DFT results

| compound | theory | remark | log10 of the forward rate constant in s⁻¹ (200 °C) | log10 of the forward rate constant in s⁻¹ (300 °C) | log10 of the forward rate constant in s⁻¹ (400 °C) | log10 of the backward rate constant in s⁻¹ (300 °C, per site at unit coverages) |
|---|---|---|---|---|---|---|
| the reaction cyclo[CH2CH2CH2CH2CH]* → cyclo[CH2CH2CH2CHCH]* + H* on Mo(321) | harmonic transition-state theory on optB88-vdW//rev-vdW-DF2 | the same calculation in rev-vdW-DF2 missed its lab check on barriers | 12.0 | 12.2 | 12.4 | 7.5 |